Computed values

Within TASK, an O vacancy with added H near the interface of amorphous HfO2 on amorphous InGa3Zn2O8 (0.7 Å into the amorphous InGa3Zn2O8 from interface 2) (remark: one site in one model; the glass itself may hold the carrier; the passivant doesn't stay bonded at the defect; a nearby site is lower; a lower state of another sort isn't counted; includes a wider rearrangement of the stack; its depth differs with its charge; the same calculation in HSE06 missed its lab check) is found to have an E(+3/+1) − E_V, with E_V of amorphous InGa3Zn2O8 of 2.22 eV. Within DFT-HSE06, oxygen vacancy near the a-Al2O3/a-InGa3Zn2O8 interface (a-Al2O3 side, 4.2 Å from interface 1, site with 4 Al nearest neighbors) (remark: one site in one model; one charge is only metastable; a lower structure may be missing; this method missed its lab check) is found to have an E(+2/+1) − E_V, with E_V of amorphous InGa3Zn2O8 of 4.41 eV, a (+2/+1) charge transition level below the CBM of amorphous InGa3Zn2O8 of -1.55 eV, an E(+2/+1) − E_V, with E_V of amorphous Al2O3 of 4.07 eV, a (+2/+1) charge transition level below the CBM of amorphous Al2O3 of 1.36 eV, an E(+2/0) − E_V, with E_V of amorphous InGa3Zn2O8 of 3.84 eV and a (+2/0) charge transition level below the CBM of amorphous InGa3Zn2O8 of -0.97 eV.